Calculated properties

NH<sub>2</sub>- and NH-covered beta-phase Si<sub>3</sub>N<sub>4</sub>(0001) (6.0 and 6.0 per nm², respectively), C atom (bonded to 2 H, and to N of the surface) of intact adsorbed CH2, θ = 0.67 nm⁻²
functional: r²SCAN ΔSCF on r²SCAN+rVV10 geometries
remark: its lab check passed, but had no case like this; at best metastable, as a reacted form is lower
C 1s core ionization energy (relative to the vacuum level of the surface with no adsorbate, calibrated using one experimental peak): 287.05 eV

(101) surface of α-cristobalite SiO<sub>2</sub> with a single-silanol density of 4.9 nm⁻², C atom (in a molecule with no bond to the surface; bonded to 3 H and C) of intact adsorbed BuPO3H2, θ = 0.61 nm⁻²
functional: r²SCAN ΔSCF on r²SCAN+rVV10 geometries
remark: its lab check passed, but had no case like this
C 1s core ionization energy (relative to the vacuum level of the surface with no adsorbate, calibrated using one experimental peak): 290.35 eV

Ru(0001), with a full layer of H in fcc hollows, C atom (bonded to 3 H and N; one of 2 alike) of intact adsorbed 1,3-dimethylimidazol-2-ylidene, coverage 0.99 per nm²
functional: RPBE ΔSCF on r²SCAN+rVV10 geometries
remark: its lab check passed, but had no case like this; at best metastable, as a reacted form is lower; the hole is probably overscreened in this small cell
C 1s core-level binding energy (CLBE, Fermi-level reference, aligned to one measured peak): 286.19 eV

Si(100)-(2×1):H with H–Si–Si–H dimers, C atom (in C5H13O2Si; bonded to 2 H and 2 C) of the adsorbed product of the step Si-H* + Si(nPr)(OMe)3 → Si-Si(nPr)(OMe)2* + MeOH, θ = 0.85 nm⁻²
functional: PBEsol ΔSCF on r²SCAN+rVV10 geometries
remark: its lab check passed, but had no case like this; the product may have lower forms
C 1s core ionization energy (relative to the vacuum level of the surface with no adsorbate, calibrated using one experimental peak): 289.55 eV

clean Ge(100)-p(2×2) with buckled dimers, C atom (bonded to 2 H, C and S) of intact adsorbed EtSH, θ = 0.78 nm⁻²
functional: PBEsol ΔSCF on r²SCAN+rVV10 geometries
remark: its lab check passed, but had no case like this; less sure, as electrons probably drifted into a level that the hole pulls down
C 1s core ionization energy (relative to the vacuum level of the surface with no adsorbate, calibrated using one experimental peak): 290.45 eV

gaseous methylgallium (GaMe), C atom (bonded to 3 H and Ga), molecule in isolation
functional: PBEsol ΔSCF on r²SCAN+rVV10 geometries
remark: its lab check passed, but lacked some of these elements
C 1s core-electron binding energy (CEBE) relative to vacuum after calibration to a single measured line: 289.39 eV
C 1s BE shift from C with 4 bonded H neighbors in CH<sub>4</sub> vapor: -1.45 eV

bare (010) surface of NiSi (space group Pnma, b < a and b < c), C atom (bonded to 3 H and Zn, and to Ni of the surface) of intact adsorbed ZnMe2, θ = 0.89 nm⁻²
functional: r²SCAN ΔSCF on r²SCAN+rVV10 geometries
remark: its lab check passed, but had no case like this; the thin slab distorts; the surface is metastable, as it has a lower form; at best metastable, as a reacted form is lower
C 1s core-level binding energy (CLBE, Fermi-level reference, aligned to one measured peak): 283.15 eV

hydroxyl-terminated α-Al<sub>2</sub>O<sub>3</sub>(0001) at a bridging OH coverage of 15.3 nm⁻², C atom (in C3H7AlO; bonded to H, O and 2 C) of the adsorbed product of the step O-H* + O-AlMe(OiPr)* → (O)2Al(OiPr)* + CH4 (earlier: AlMe2(OiPr) monomer binds at O-H and loses Me as CH4), θ = 0.73 nm⁻²
functional: HSE06 ΔSCF on r²SCAN+rVV10 geometries
remark: its lab check passed, but had no case like this; the product may have lower forms
C 1s core ionization energy (relative to the vacuum level of the surface with no adsorbate, calibrated using one experimental peak): 290.78 eV

Ir(111) surface with a 1/4 ML (2×2) oxygen overlayer in fcc hollow sites, C atom (bonded to H and 2 C, and to Ir of the surface; one of 4 alike) of intact adsorbed aniline, θ = 0.98 nm⁻²
functional: r²SCAN ΔSCF on r²SCAN+rVV10 geometries
remark: its lab check passed, but had no case like this; a bond of the surface opens
C 1s core-level binding energy (CLBE, Fermi-level reference, aligned to one measured peak): 284.31 eV

gaseous tetrakis(ethylmethylamido)tin (Sn(NEtMe)4), C atom (bonded to 3 H and N; one of 4 alike), molecule in isolation
functional: HSE06 ΔSCF on r²SCAN+rVV10 geometries
C 1s core-electron binding energy (CEBE) relative to vacuum after calibration to a single measured line: 290.86 eV
C 1s BE shift from C with 4 bonded H neighbors in CH<sub>4</sub> vapor: 0.02 eV

bare Mo(110), C atom (bonded to 3 H and N; 2.8 Å above the adsorbate-free surface's top heavy atom; one of 4 alike) of intact adsorbed Sn(NMe2)4, coverage 0.89 per nm²
functional: RPBE ΔSCF on r²SCAN+rVV10 geometries
remark: its lab check passed, but had no case like this; at best metastable, as a reacted form is lower
C 1s core-level binding energy (CLBE, Fermi-level reference, aligned to one measured peak): 285.27 eV

clean monoclinic HfO<sub>2</sub>(-111) slab, C atom (in C5HF6O2; bonded to 3 F and C; C-F 1.34 to 1.35 Å, C-C 1.55 Å) of reacted hexafluoroacetylacetone (enol) (split into C5HF6O2 (on Hf) and H (on O)), θ = 0.76 nm⁻²
functional: r²SCAN ΔSCF on r²SCAN+rVV10 geometries
remark: its lab check passed, but had no case like this; other products may be lower
C 1s core ionization energy (relative to the vacuum level of the surface with no adsorbate, calibrated using one experimental peak): 297.74 eV

gaseous (tert-butyl)tris(dimethylamido)tin (Sn(tBu)(NMe2)3), C atom (bonded to 3 H and N; one of 6 alike), isolated molecule
functional: HSE06 ΔSCF on r²SCAN+rVV10 geometries
C 1s core-electron binding energy (CEBE) relative to vacuum after calibration to a single measured line: 290.89 eV
C 1s BE shift from C with 4 bonded H neighbors in CH<sub>4</sub> vapor: 0.05 eV

bare W(110) slab, C atom (in C2H5; bonded to 3 H and C, and to W of the surface) of reacted GaEt3 (split into C4H10Ga (on W) and C2H5 (on W)), θ = 0.88 nm⁻²
functional: r²SCAN ΔSCF on r²SCAN+rVV10 geometries
remark: its lab check passed, but had no case like this; other products may be lower
C 1s core-level binding energy (CLBE, Fermi-level reference, aligned to one measured peak): 285.30 eV

OH-terminated amorphous InGaZnO<sub>4</sub> (6.9 OH nm⁻²), C atom (bonded to 3 H and N; one of 4 alike) of intact adsorbed SiMe2(NMe2)2, θ = 0.86 nm⁻²
functional: HSE06 ΔSCF on r²SCAN+rVV10 geometries
remark: its lab check passed, but had no case like this; one small patch, and a learned potential made the glass; the surface is metastable, as it has a lower form; a bond of the surface opens
C 1s core ionization energy (relative to the vacuum level of the surface with no adsorbate, calibrated using one experimental peak): 290.61 eV

hydroxyl-covered anatase TiO<sub>2</sub>(001) with a terminal OH density of 4.7 × 10¹⁴ cm⁻², C atom (in C4H12N2Ti; bonded to 3 H and N; one of 4 alike) of the adsorbed product of the step O-H* + O-Ti(NMe2)3* → (O)2Ti(NMe2)2* + HNMe2 (earlier: Ti(NMe2)4 binds at O-H and loses NMe2 as HNMe2), θ = 0.78 nm⁻²
functional: r²SCAN ΔSCF on r²SCAN+rVV10 geometries
remark: its lab check passed, but had no case like this; the real surface's full reconstruction is left out; the product may have lower forms
C 1s core ionization energy (relative to the vacuum level of the surface with no adsorbate, calibrated using one experimental peak): 290.96 eV